Simulation summary

We ran r2SCAN on r2SCAN+rVV10 geometries on an N atom (bonded to H, N and C; donating an H bond to O) of intact adsorbed benzotriazole on hydroxylated monoclinic HfO2(-111), with 2.3 terminal OH and 2.3 bridging OH per nm² (coverage 0.76 per nm²) and found that its atoms-in-molecules (AIM) charge on N in the ground state is -0.87 e, its QTAIM charge of N in the presence of the core hole, including the hole's charge is -0.91 e and its core-hole-induced increase in the adsorbate's Bader electron count (overestimates CT) is 0.15.

When methanesulfonic acid adsorbed on bare Mo(110) surface (slab cell with a surface area of 1.12 nm²) is calculated with transition-state theory on r2SCAN+rVV10 (remark: a lower, reacted state exists), the Arrhenius activation energy E_a,des for desorption of the intact molecule, T = 250 °C is 1.17 eV, the base-10 logarithm of the Arrhenius A factor for non-dissociative desorption in s⁻¹ at 250 °C is 17.3, the log10 of the rate coefficient for molecular desorption in s⁻¹ at 150 °C is 3.3, the log10 of the rate coefficient for molecular desorption in s⁻¹ at 250 °C is 6.0, the log10 of the rate coefficient for molecular desorption in s⁻¹ at 350 °C is 7.8 and the log10 of the rate coefficient for molecular desorption in s⁻¹ at 450 °C is 9.1.

When the reaction H2(g) + Cl* → H* + HCl(g) (exchange with a surface group; the two bonds swap partners) at a surface Ge atom on Cl-covered Ge(001)-2×1 (2.56 nm² cell) is calculated with r2SCAN+rVV10, the d(H–Ge) at the TS (bond formed) is 1.85 Å, the d(H–Cl) at the TS (bond formed) is 1.88 Å, the transition-state interatomic distance of the H–H bond broken in the reaction is 0.85 Å, the transition-state interatomic distance of the Ge–Cl bond broken in the reaction is 2.82 Å and the lower bound on the imaginary vibrational wavenumber of the transition state is 587 cm-1.

When the electron-induced cleavage of a free Co(CO)2(NO)(PH3) molecule into neutral Co(CO)2(PH3), the NO⁺ fragment ion and 2 outgoing electrons is calculated with PBE0-D3(BJ)//ωB97X-D3(BJ) (remark: not checked against measurements), the 0 K thermochemical threshold energy is 11.53 eV.

When a Zn atom (bonded to 4 O; 3.84 Å from the defect) at interstitial H (charge -1; as H on metal; nearest metals Zn at 1.5 Å, Zn at 1.9 Å, Zn at 2.3 Å, In at 2.7 Å and Zn at 3.3 Å) in amorphous InGaZnO_x (In/Ga/Zn molar ratio 2/1/2) is calculated with DFT-r2SCAN (remark: not checked against measurements; a learned potential made the glass; usually not the lowest form at this charge; includes a lasting rearrangement of the glass; without the cell's charged background, about 0.2 eV higher per unit of positive charge; with the core hole its sign may differ), the Zn 1s binding energy shift without final-state effects, relative to the Zn average in the defect-free film is -0.20 eV and the Zn 1s binding energy shift in the initial-state approximation, relative to the same atom without the defect is -0.31 eV.

When the peroxide state of self-trapped holes (charge +2) in amorphous Ga-Zn oxide with cation ratio Ga:Zn = 5:1 (on atoms within a few Å of an O site at the top of the valence band, originally bonded to Zn at 1.89 Å, Ga at 1.90 Å, Zn at 1.95 Å) is calculated with DFT-r2SCAN (remark: a learned potential made the glass; not checked against measurements, and a related check on crystals missed; a single hole may be bound too weakly; one site in one model; the holes would rather be in the valence band), the effective U of the defect is -0.06 eV.

We ran ωB97M-V//ωB97X-D3(BJ) on gaseous ReOCl2⁺ (triplet, cation of: dichlorooxorhenium) (remark: the singlet is spin-contaminated, so the true gap may differ much; a ground state's spin is unsure) and found that its triplet-to-singlet electronic energy change is 0.03 eV.

When the etch step (*O)3SiH + HF(g) → (*O)3SiF + H2(g) (HF replacing H) on α-cristobalite SiO2(101) with 4.9 Si-H per nm² (1.63 nm² slab model) is calculated with transition-state theory on HSE06-D3(BJ)//r2SCAN+rVV10 with a CCSD(T) cluster correction (remark: r2SCAN+rVV10 missed its lab check on barriers), the log10 of the reaction rate per free site in s⁻¹ from the gas phase at 1 Torr and 25 °C is -22.1, the log10 of the reaction rate per free site in s⁻¹ from the gas phase at 1 Torr and 250 °C is -11.3, the log10 of the reaction rate per free site in s⁻¹ from the gas phase at 1 Torr and 600 °C is -5.5, the log10 of the rate constant in s⁻¹ for reaction from the adsorbed state at 25 °C is -15.9 and the log10 of the rate constant in s⁻¹ for reaction from the adsorbed state at 250 °C is -3.9.

When Sr and Hf co-doped wurtzite GaN (4.17% and 4.17% of cation sites, respectively) (unstressed, disorder represented by a single Ga44Sr2Hf2N48 quasirandom cell) is calculated with r2SCAN+rVV10, the mean in-plane Born effective charge of N (plane normal to c) is -2.68 e and the Z*_33(N), mean, with axis 3 along c is -2.83 e.

When a substitutional antimony impurity at the germanium site in rutile GeO2 (No. 136) (charge +1, atom: O with 2 Ge at 1.89 Å and 1 Sb at 1.96 Å, 2.0 Å from the defect) is calculated with r2SCAN ΔSCF (remark: such values missed their lab check), the O 1s core-level binding energy shift from the defect-free crystal is 0.76 eV, the initial-state component of the oxygen 1s XPS chemical shift, referenced to the defect-free host is 0.76 eV and the screening contribution to the O 1s binding-energy shift with respect to the pristine crystal is 0.00 eV.

When the zinc vacancy in ZnO (charge +1, spin 3/2, about C3v symmetry, nucleus: Zn with 4 O at 1.94 to 2.00 Å, 2.0 Å from the atom with the most spin, mean of 6 alike) is calculated with DFT-HSE06 (remark: the isotropic part lacks core polarization), the isotropic hyperfine coupling constant of ⁶⁷Zn is -6.28 MHz and the axial component (A∥ − A_iso)/2 of the ⁶⁷Zn hyperfine tensor is -0.60 MHz.

We ran a mean-field microkinetic model on rev-vdW-DF2 (worse than guessing on published processes) on thermal RhAl ALD on the Al/Rh-terminated (110) face of RhAl with RhF6 in the first half-cycle and Al(CH3CH(CH2)CH3)3 in the second (doses: 10 Pa for 2 s then 100 Pa for 10 s, with 5 s purges) (remark: this model missed its lab check; saturation is unsure, as dense layers rebuild the surface; no growth of RhAl, with solid AlF3 favoured; that may be false, as this functional puts deposition too far uphill) and found that its net Al atom uptake per ALD cycle at 100 °C is 0.00 atoms/nm² and its net Rh atom uptake per ALD cycle at 100 °C is 0.00 atoms/nm².

When an O atom (bonded to 2 In and 1 Ga; 3.86 Å from the defect) at interstitial H (charge +1; as a hydroxyl; nearest metals In at 2.4 Å, In at 2.5 Å, Ga at 2.6 Å, In at 2.8 Å and In at 3.0 Å) in amorphous InGaZnO_x (In/Ga/Zn molar ratio 2/1/1) is calculated with HSE06 on r2SCAN geometries (remark: such values missed their lab check; a learned potential made the glass), the oxygen-17 quadrupolar coupling C_Q is 4.75 MHz.

We ran HSE06 ΔSCF on r2SCAN+rVV10 geometries on a Cl atom (in Cl3Ti; bonded to Ti; one of 2 alike) of the adsorbed product of the step O-H* + TiCl4 → O-TiCl3* + HCl on hydroxylated anatase TiO2 (001) facet with 4.7 singly coordinated OH groups per nm² (adsorbed at an areal density of 0.78/nm²) (remark: its lab check passed, but had no case like this; the real surface's full reconstruction is left out; the product may have lower forms) and found that its Cl 2p3/2 binding energy (referenced to the vacuum level of the adsorbate-free surface, calibrated to one measured line) is 204.04 eV.

We ran ωB97M-V//ωB97X-D3(BJ) on the loss of F⁻ from RhF2Cl on gas-phase electron attachment to leave neutral RhFCl (remark: not checked against measurements) and found that its 0 K thermochemical threshold energy is -0.59 eV.

When SiH3OCH3(ads) on TaSi2(10-12) with Si termination is calculated with r2SCAN+rVV10//rev-vdW-DF2 (remark: the same calculation in rev-vdW-DF2 missed its lab check on binding energies), the harmonic Gibbs free energy of adsorption at 10 Pa and 200 °C is 0.00 eV, the harmonic Gibbs free energy of adsorption at 10 Pa and 300 °C is 0.27 eV and the harmonic Gibbs free energy of adsorption at 10 Pa and 400 °C is 0.53 eV.

We ran DFT-r2SCAN on an aluminum-on-lithium antisite in LiAl (No. 227) and found that its point-defect relaxation volume from a 108-site supercell calculation is 4.2 Å3 and its Bader net charge of the aluminum atom in the antisite defect is -0.29 e.

When a Zn atom (bonded to 4 O at 1.93 to 2.14 Å) in amorphous InGaZnO_x (In/Ga/Zn molar ratio 4/1/1) (melt-quench model no. 1, without defects) is calculated with HSE06 on r2SCAN geometries (remark: such values missed their lab check; a learned potential made the glass), the ⁶⁷Zn quadrupole coupling constant (C_Q) is 25.3 MHz.

When an O atom (neighbours Ga at 1.87 Å (which has 4 O), Zn at 1.97 Å (2 O), Zn at 1.99 Å (4 O), Zn at 2.17 Å (4 O); 2.87 Å from the defect) at an O vacancy (charge +1; the missing O was bonded to 1 Ga and 2 Zn; nearest metals Zn at 1.5 Å, Ga at 2.0 Å, Zn at 2.8 Å, Ga at 3.0 Å and Zn at 3.1 Å) in amorphous Ga-Zn oxide (Ga:Zn = 2:1) is calculated with DFT-r2SCAN (remark: a learned potential made the glass; this form is never the stable one in HSE06), the s-orbital spin population in the atom's PAW sphere is 0.007 electrons and the on-site p spin magnetisation within the PAW radius is 0.055 electrons.

We ran ωB97M-V//PBE0-D3(BJ) on the gas-phase reaction MgCp(SH) → MgCp + SH (remark: not checked against measurements) and found that its enthalpy of bond dissociation at 298 K is 365.4 kJ mol⁻¹, its reaction Gibbs free energy at 298 K and 1 bar is 331 kJ mol⁻¹, its reaction Gibbs free energy at 500 K and 1 bar is 306 kJ mol⁻¹ and its reaction Gibbs free energy at 700 K and 1 bar is 280 kJ mol⁻¹.

We ran r2SCAN+rVV10 on wurtzite Zn0.67Mg0.33O with 4.17% Li on the cation sublattice compensated by V_O on 2.08% of O sites (zero stress, one Zn30Mg16Li2O47 special quasirandom structure (SQS), single-domain) (remark: not checked against measurements) and found that its stiffness matrix element C11 is 192 GPa, its stiffness matrix element C12 is 114 GPa, its stiffness matrix element C13 is 101 GPa, its stiffness matrix element C33 is 175 GPa and its stiffness matrix element C44 is 41 GPa.

We ran DFT-PBEsol on P42/nmc ZrO2 containing 6.25 cation% La, 3.12 cation% Ce and compensating vacancies on 1.56% of O sites (unstressed, disorder represented by a single Zr29La2CeO63 quasirandom cell) (remark: not checked against measurements) and found that its average ion-clamped dielectric constant ε_∞ is 5.61.

We ran LAK + Landauer transport on the asymmetric 33° grain boundary (-1 -4 5 14)/(-1 -5 6 13) in hcp Ru (remark: the same calculation in r2SCAN missed its lab check) and found that its areal resistance is 0.689 fΩ m², its average reflection probability R for electrons incident from the (-1 -4 5 14) grain is 54.7 %, its average reflection probability R for electrons incident from the (-1 -5 6 13) grain is 55.1 % and its G/A (Landauer) is 0.7961 ×10¹⁵ S/m².

When the titanium vacancy in tetragonal SrTiO3 (charge -1, spin 1/2, about C1 symmetry, nucleus: Ti with 6 O at 1.78 to 2.39 Å, 3.39 Å from the atom with the most spin) is calculated with DFT-HSE06 (remark: this charge is never the stable one; the state is in doubt; some of the distortion may be the host's own), the ⁴⁷Ti principal hyperfine coupling constant (smallest in magnitude) is 0.52 MHz, the principal value of A(⁴⁷Ti) with the second-largest magnitude is 0.55 MHz, the largest-magnitude principal value of the ⁴⁷Ti hyperfine tensor is -2.16 MHz and the core correction A_1c to the isotropic ⁴⁷Ti HFCC is 0.05 MHz.

We ran PBEsol ΔSCF on r2SCAN+rVV10 geometries on a Si atom (bonded to 4 Cl, and to O of the surface) of intact adsorbed SiCl4 on MgO(111) (hydroxylated, bridging OH: 13.1 nm⁻²) (adsorbed at an areal density of 1.09/nm²) (remark: its lab check passed, but had no case like this; a bond of the surface opens) and found that its Si 2p3/2 binding energy (referenced to the vacuum level of the adsorbate-free surface, calibrated to one measured line) is 106.12 eV.

We ran r2SCAN + spin-orbit coupling on BaOs4Sb12 (No. 204) (crystal structure from r2SCAN) and found that its product of bulk resistivity and electron mean free path, ρ₀λ, for constant mean free path is 39.0 ×10⁻¹⁶ Ω m².

We ran rev-vdW-DF2 on CHCCH(ads) → CHCC(ads) + H(ads) on CoSi2(110) with mixed Co/Si termination (remark: not checked against measurements) and found that its ΔE of reaction with adsorbates at infinite separation is 0.08 eV.

We ran DFT-HSE06 on a regular Si-N bond near the interface of nitrided SiO2 on the polar faces of 4H-SiC (0.3 Å into the amorphous SiO2 from interface 1, the Si face, (0001), of 4H-SiC against nitrided SiO2, total charge 0, reaction: Si-N + H2 → Si-H + H-N) (remark: one path at one site in one model; not checked against measurements) and found that its IS energy referenced to the separated reactants, neutral site and gas-phase H2 is 0.59 eV and its energy change from the isolated neutral site and gaseous H2 to the final state is 1.30 eV.

We ran DFT-r2SCAN on an O atom (bonded to 3 Ga; 2.24 Å from the defect) at an O vacancy holding one H (charge +1; as H on metal; the missing O was bonded to 4 Ga; nearest metals Ga at 1.8 Å, Ga at 2.1 Å, Ga at 2.2 Å, Ga at 2.3 Å and Ga at 3.4 Å) in am-Ga2O3 (remark: not checked against measurements; a learned potential made the glass; without the cell's charged background, about 0.2 eV higher per unit of positive charge; with the core hole its sign may differ) and found that its O 1s binding energy shift without final-state effects, relative to the O average in the defect-free film is 0.78 eV and its O 1s binding energy shift in the initial-state approximation, relative to the same atom without the defect is 0.48 eV.

We ran RPBE on a single Cu adatom at an A step (with a square microfacet), with Ni in every second site of its edge, of Cu(111) (remark: the added element's arrangement is assumed) and found that its E_step − E_terrace (adatom at the lower step edge) is -0.585 eV.

When hydrogen interstitial (H_i) in amorphous In-Zn oxide with In:Zn = 1:5 (model 2 (150 atoms/cell), Fermi level at E_C, reservoir ½H2) is calculated with HSE06 (relaxed in HSE06) (remark: a learned potential made the glass; the activation energy is too high, to judge by measurements), the ΔE_f(min) + ΔE_m(long-range) for charge state +1 is 0.03 eV.

When an O atom (bonded to 2 In and 2 Ga; 3.22 Å from the defect) at interstitial H (charge -1; as a hydroxyl; nearest metals Ga at 2.4 Å, In at 2.5 Å, Ga at 2.8 Å, Ga at 2.9 Å and In at 3.0 Å) in amorphous In-Ga-Zn oxide (In:Ga:Zn = 1:2:1) is calculated with DFT-r2SCAN (remark: such values missed their lab check; a learned potential made the glass; it may ionize in a larger cell; metals trap two of the electrons, and in HSE06 such forms are almost never as stable as charge +1; includes a lasting rearrangement of the glass), the oxygen-17 quadrupolar coupling C_Q is -2.29 MHz and the electric-field-gradient (EFG) asymmetry η is 0.66.